First-principles data

[transition-state theory on optB88-vdW//r²SCAN+rVV10] amorphous SiO2 surface bearing 4.1 OH groups per nm², reaction O-H* + MoO2Cl2 → O-MoO2Cl* + HCl at a full inhibitor layer of dichlorodimethylsilane (bound by SiMe2Cl2 + H* → SiC2H6Cl* + HCl; 2.8 per nm²), less one molecule per cell,, in-plane cell area 1.45 nm², pressure of the gas 10 Pa (remark: not checked against measurements; one patch of a glass that a learned potential made; the slab has a lower form; with estimated vibrations): log10 of the net turnover frequency in s⁻¹ at 250 °C, neglecting competing reactions = -1.6, log10 of the net turnover frequency in s⁻¹ at 400 °C, neglecting competing reactions = -1.4, log10 of the net turnover frequency in s⁻¹ at 550 °C, neglecting competing reactions = -1.2